Simulation summary

A Zn atom (bonded to 3 O and 1 H; to 4 O without the defect; 1.75 Å from the defect) at interstitial H (charge -1; as H on metal; nearest metals Zn at 1.7 Å, Zn at 1.8 Å, Zn at 2.9 Å, In at 3.0 Å and Ga at 3.6 Å) in low-density a-InGaZnO4 model with ρ = 5.24 g·cm⁻³ was studied in HSE06 on r2SCAN geometries (remark: such values missed their lab check; a learned potential made the glass; usually not the lowest form at this charge; includes a lasting rearrangement of the glass), where its ⁶⁷Zn quadrupole coupling constant (C_Q) equals 21.4 MHz.